{"formula": "CoPt8", "sg": "I4/mmm", "case": "(110) surface, 11.7 Å film", "xc": "HSE06", "remark": "doubtful: it includes the strain energy of another functional's geometry", "surface energy γ [J/m2]": 1.99}